r²SCAN+rVV10 run on freestanding (001)-oriented monoclinic ZrO2 (P21/c) thin film with a thickness of 6 cation layers, 2×1 cell, bare, doped with 2 N for O and 1 O vacancy per 54 Å² cell, dopants in the outermost cation layer (remark: not checked against measurements) finished: mean number of cations bound to N = 4, mean bond length of N = 2.155 Å, mean Bader charge of N = -1.70 e, shortest distance from N to N = 5.24 Å, shortest distance from N to O vacancy = 2.13 Å, mean change in the bond vectors far from the dopants = 0.05 Å